First-principles data

orthorhombic Nb3B4 in Immm | DFT (r2SCAN) | vibrational free energy (50 K): 80 meV/atom | vibrational free energy (100 K): 80 meV/atom | vibrational free energy (200 K): 74 meV/atom | vibrational free energy (298 K): 63 meV/atom | vibrational free energy (600 K): -5 meV/atom | vibrational free energy (1000 K): -150 meV/atom
ZnWN2 in P63/mmc | DFT (r2SCAN) | electron Frohlich coupling: 0.765 | electron polaron binding: 24 meV | electron polaron mass: 0.53 m_e | hole Frohlich coupling: 0.900 | hole polaron binding: 29 meV | hole polaron mass: 0.76 m_e
NaGdGeO4 in Pnma | DFT (r2SCAN) | rms displacement along one axis at 0 K (Na): 0.064 Å | rms displacement along one axis at 0 K (Gd): 0.032 Å | rms displacement along one axis at 0 K (Ge): 0.036 Å | rms displacement along one axis at 0 K (O): 0.059 Å
monoclinic holmium orthoniobate in C2/c, at 600 K | DFT (r2SCAN) | lattice thermal conductivity (a): 3.0 W/(m K) | lattice thermal conductivity (b): 2.4 W/(m K) | lattice thermal conductivity (c): 3.0 W/(m K)